Calculated properties

Within HSE06 hybrid DFT, a Sc₃CoIn₂(1 1 0) slab [P4/mmm, #123] (film thickness 4.5 Å) is found to have a net spin moment of 0.07 Bohr magnetons per atom.
Within HISS, a CoPt₂Ni₄(1 0 0) slab [C2/m, #12] (film thickness 8.4 Å) is found to have a net spin moment of 0.92 Bohr magnetons per atom.
a Fe₂HfF₈(1 1 0) slab [I-42m, #121] (film thickness 10.4 Å) was studied in PBEsol+U, where its net spin moment equals 0.73 Bohr magnetons per atom.
Within rev-vdW-DF2, a FeIr₂Rh(1 1 0) slab [Pmm2, #25] (film thickness 8.7 Å) (remark: not the ground state) is found to have a net spin moment of 0.58 Bohr magnetons per atom.
Within BEEF-vdW, a DyCuAs₂(1 0 0) slab [P4/nmm, #129] (film thickness 3.9 Å) is found to have a net spin moment of 1.14 Bohr magnetons per atom.
Within MS1, a slab model of the (0001) surface of Ru₂Co₅ (film thickness ~14 Å, {111}-oriented with respect to the parent cubic axes) is found to have a net spin moment of 1.30 Bohr magnetons per atom.
Within DFT-LDA, VSn₂PtS₇Te [Cm, #8] is found to have a net spin moment of 0.11 Bohr magnetons per atom.
A (0001) film of CrCo3 (about 8 Å thick, with Fe for the outermost Co) was studied in r2SCAN meta-GGA (remark: doubtful: the cells may be in different spin or electronic states, so their differences needn't come from the stated change), where its net spin moment equals 0.68 Bohr magnetons per atom.
a RuCo₂Ag(11-20) slab [P3m1, #156] (film thickness 7.9 Å) was studied in r2SCAN meta-GGA, where its net spin moment equals 1.23 Bohr magnetons per atom.
Within HSEsol, a rubidium nickel tribromide(11-20) slab [P6₃/mmc, #194] (film thickness 7.2 Å) (remark: not the ground state) is found to have a net spin moment of 0.40 Bohr magnetons per atom.
UPtGa [P-62m] was studied in r2SCAN meta-GGA, where its net spin moment equals 0.80 Bohr magnetons per atom. When it is measured, the saturation moment per atom is 0.4 μB (Fe2P type, polycrystal, 4.2 K, spontaneous moment).
Within DFT (PBEsol), the (11-20) surface of CoPt2Cu2 [R3m] (6.7 Å film) is found to have a net spin moment of 0.45 Bohr magnetons per atom.
Within DFT (PBEsol), V₃PO₇ [R3m, #160] is found to have a net spin moment of 0.55 Bohr magnetons per atom.
The (010) surface of MnPt2Zn8 [Immm] (10.5 Å film) was studied in r2SCAN meta-GGA (remark: not the ground state), where its net spin moment equals 0.35 Bohr magnetons per atom.
ordered Y₂Co₂In₀.₅Ga₀.₅ [P4/m, #83] was studied in HSE06 hybrid DFT (remark: doubtful: it relaxed to a cell whose proportions differ from the given one's by over 8%), where its net spin moment equals 0.46 Bohr magnetons per atom.
a FeCo₅Al₄(1 1 0) slab [P4/mmm, #123] (film thickness 6.0 Å) was studied in DFT (PBEsol), where its net spin moment equals 0.49 Bohr magnetons per atom.
Within MS-PBEl, Co₂VGe₂ [I4/mmm, #139] is found to have a net spin moment of 0.52 Bohr magnetons per atom.
Within DFT (PBEsol), the (11-20) surface of TaVCrC2 [R3m] (5.9 Å film) is found to have a net spin moment of 0.18 Bohr magnetons per atom.
The (100) surface of BaFeRhAs2 [I-4m2] (7.9 Å film) was studied in WC, where its net spin moment equals 0.32 Bohr magnetons per atom.
Within HISS, a Co₃CuAl₂(1 1 0) slab [P4mm, #99] (film thickness 5.9 Å) is found to have a net spin moment of 0.83 Bohr magnetons per atom.
Within DFT (PBEsol), a CoNi₂Cu(11-20) slab [R-3m, #166] (film thickness 4.9 Å) is found to have a net spin moment of 0.77 Bohr magnetons per atom.
dicobalt germanide [Pnma, #62] was studied in HSE06 hybrid DFT (remark: doubtful: the cells may be in different spin or electronic states, so their differences needn't come from the stated change), where its net spin moment equals 0.85 Bohr magnetons per atom.
Within r2SCAN meta-GGA, the (001) surface of YCrO3 [Pnma] (7.8 Å film) (remark: not the ground state) is found to have a net spin moment of 0.60 Bohr magnetons per atom.
a Fe₂PtNi(11-20) slab [R-3m, #166] (film thickness 6.5 Å) was studied in r2SCAN meta-GGA, where its net spin moment equals 1.86 Bohr magnetons per atom.